DFT results

Q: What does r2SCAN+rVV10 give for hafnium(IV) sulfide (HfS2) [P-3m1, trigonal] (1T, (0001)[1-100] shear, other stresses relaxed) (remark: the indices depend on the axes' setting, which may be turned 180° about c from the usual one)?
A: The minimum Hf–S distance at maximum stress among atoms that are neighbors in the unstrained crystal is 2.54 Å and the maximum Hf–S bond length at peak stress (bonds as defined in the unstrained crystal) is 2.54 Å.